Calculated properties

formula, space group, system, theory, VBM depth below vacuum [eV]
TiS, I41md, "(100) surface, 11.2 Å film", hybrid DFT (HSE06), 4.53
Y₂S₂Se(100) surface, Immm, 12.0 Å thin film, HSEsol, 5.31